the Mn-Sn compound MnSn (P6/mmm) (double counting: fixed, bands: r2scan, kelvin: 600) was studied in r2SCAN+DMFT at 600 K with a fixed double counting, paramagnetic, with an assumed rate for phonons, where its ρ(T = 600 K) calculated within DMFT equals 231 μΩ·cm.
Bi2FeO6 (bismuth iron oxide) (P4_2/mnm) was studied in r2SCAN+DMFT at 600 K, paramagnetic, with an assumed rate for phonons, where its ρ(T = 600 K) calculated within DMFT equals 243 μΩ·cm and its S (DMFT, 600 K) equals 4.5 μV/K.
Within r2SCAN+DMFT at 600 K with a fixed double counting, paramagnetic, with an assumed rate for phonons, the Mn-Fe compound Mn7Fe (Fm-3m) is found to have a ρ(T = 600 K) calculated within DMFT of 110 μΩ·cm and a S (DMFT, 600 K) of 1 μV/K.
Within r2SCAN+DMFT at 600 K with a fixed double counting, paramagnetic, with an assumed rate for phonons, Ti2Co3Sn2 (R3m) is found to have a ρ(T = 600 K) calculated within DMFT of 431 μΩ·cm.
NiOsO4 (Cmmm) was studied in r2SCAN+DMFT at 600 K, paramagnetic, with an assumed rate for phonons, where its ρ(T = 600 K) calculated within DMFT equals 393 μΩ·cm and its S (DMFT, 600 K) equals 11.3 μV/K.
LiMnN2 (I-42d) was studied in r2SCAN+DMFT at 600 K with a fixed double counting, paramagnetic, with an assumed rate for phonons, where its ρ(T = 600 K) calculated within DMFT equals 141 μΩ·cm.
Within r2SCAN+DMFT at 600 K with a fixed double counting, paramagnetic, with an assumed rate for phonons, CrAs (chromium arsenide) (P6_3/mmc) is found to have a ρ(T = 600 K) calculated within DMFT of 241 μΩ·cm and a S (DMFT, 600 K) of -7.9 μV/K.
Within r2SCAN+DMFT at 600 K with a fixed double counting, paramagnetic, with an assumed rate for phonons, the Mn-Fe-Co compound MnFe2Co3 (P4/mmm) is found to have a ρ(T = 600 K) calculated within DMFT of 101.2 μΩ·cm and a paramagnetic-state thermoelectric power at 600 K from dynamical mean-field theory of 8 μV/K.
the Mn-Fe-Al compound MnFe3Al4 (I4/mmm) (double counting: fixed, bands: r2scan, kelvin: 600) was studied in r2SCAN+DMFT at 600 K with a fixed double counting, paramagnetic, with an assumed rate for phonons, where its ρ(T = 600 K) calculated within DMFT equals 62 μΩ·cm and its paramagnetic-state thermoelectric power at 600 K from dynamical mean-field theory equals -3 μV/K.
the Sm-Mn-Sn compound SmMn6Sn6 (P6/mmm) was studied in r2SCAN+DMFT at 600 K with a fixed double counting, paramagnetic, with an assumed rate for phonons, where its ρ(T = 600 K) calculated within DMFT equals 217 μΩ·cm and its S (DMFT, 600 K) equals -0.8 μV/K.
Cr3Te2S2 (C2/m) was studied in r2SCAN+DMFT at 600 K with a fixed double counting, paramagnetic, with an assumed rate for phonons, where its ρ(T = 600 K) calculated within DMFT equals 484 μΩ·cm and its S (DMFT, 600 K) equals -7.9 μV/K.
Within r2SCAN+DMFT at 600 K with a fixed double counting, paramagnetic, with an assumed rate for phonons, the V-Co-Be compound VCo4Be3 (P4/mmm) (remark: with mostly assumed scattering) is found to have a ρ(T = 600 K) calculated within DMFT of 47.3 μΩ·cm and a paramagnetic-state thermoelectric power at 600 K from dynamical mean-field theory of 6 μV/K.
Fe8Ga2Sn (C2/m) was studied in r2SCAN+DMFT at 600 K with a fixed double counting, paramagnetic, with an assumed rate for phonons, where its ρ(T = 600 K) calculated within DMFT equals 154 μΩ·cm and its paramagnetic-state thermoelectric power at 600 K from dynamical mean-field theory equals -2 μV/K.
Within r2SCAN+DMFT at 600 K with a fixed double counting, paramagnetic, with an assumed rate for phonons, Nd2Fe12P7 (neodymium iron phosphide) (P-6) is found to have a ρ(T = 600 K) calculated within DMFT of 257 μΩ·cm.
the Fe-Ir compound Fe5Ir4 (I4/mmm) was studied in r2SCAN+DMFT at 600 K with a fixed double counting, paramagnetic, with an assumed rate for phonons, where its ρ(T = 600 K) calculated within DMFT equals 34 μΩ·cm.
FeCoB (iron cobalt boride) (Fmmm) was studied in r2SCAN+DMFT at 600 K with a fixed double counting, paramagnetic, with an assumed rate for phonons, where its ρ(T = 600 K) calculated within DMFT equals 71.2 μΩ·cm.
SmCoGe (Pnma) was studied in r2SCAN+DMFT at 600 K with a fixed double counting, paramagnetic, with an assumed rate for phonons (remark: with mostly assumed scattering), where its ρ(T = 600 K) calculated within DMFT equals 135 μΩ·cm and its S (DMFT, 600 K) equals -9.1 μV/K.
the Fe-Co compound Fe5Co4 (I4/mmm) (double counting: fixed, bands: r2scan, kelvin: 600) was studied in r2SCAN+DMFT at 600 K with a fixed double counting, paramagnetic, with an assumed rate for phonons, where its ρ(T = 600 K) calculated within DMFT equals 81.2 μΩ·cm and its paramagnetic-state thermoelectric power at 600 K from dynamical mean-field theory equals -6 μV/K.
the Mn-V-Ga compound Mn2VGa (Fm-3m) was studied in r2SCAN+DMFT at 600 K with a fixed double counting, paramagnetic, with an assumed rate for phonons, where its ρ(T = 600 K) calculated within DMFT equals 174 μΩ·cm.
Within r2SCAN+DMFT at 600 K with a fixed double counting, paramagnetic, with an assumed rate for phonons, Fe2Co3Ge (P-3m1) (double counting: fixed, bands: r2scan, kelvin: 600) is found to have a ρ(T = 600 K) calculated within DMFT of 156 μΩ·cm and a paramagnetic-state thermoelectric power at 600 K from dynamical mean-field theory of -23 μV/K.
LaCoSb2 (lanthanum cobalt antimonide) (P4/nmm) was studied in r2SCAN+DMFT at 600 K with a fixed double counting, paramagnetic, with an assumed rate for phonons (remark: with mostly assumed scattering), where its ρ(T = 600 K) calculated within DMFT equals 63 μΩ·cm.
the La-Co-Ga compound LaCo3Ga2 (P6/mmm) was studied in r2SCAN+DMFT at 600 K with a fixed double counting, paramagnetic, with an assumed rate for phonons (remark: with mostly assumed scattering), where its ρ(T = 600 K) calculated within DMFT equals 61 μΩ·cm.
cementite (Fe3C) was studied in r2SCAN+DMFT at 600 K with a fixed double counting, paramagnetic, with an assumed rate for phonons, where its ρ(T = 600 K) calculated within DMFT equals 84 μΩ·cm.
Fe6CoSi (R-3m) (double counting: fixed, bands: r2scan, kelvin: 600) was studied in r2SCAN+DMFT at 600 K with a fixed double counting, paramagnetic, with an assumed rate for phonons, where its ρ(T = 600 K) calculated within DMFT equals 99.4 μΩ·cm and its paramagnetic-state thermoelectric power at 600 K from dynamical mean-field theory equals 5 μV/K.